First-principles data

Formula  Space group  Method  Result
ilmenite MgSnO3  -  r2SCAN  bulk modulus 160 GPa
tetragonal CaLaAlO4  I4mm, no. 107  r2SCAN  net moment 0.00 μB/atom
rhombohedral Lu6WO12  R-3, no. 148  r2SCAN  net moment 0.00 μB/atom
triclinic NaSrP3O9  P-1, no. 2  HSE06  theoretical least direct gap 7.60 eV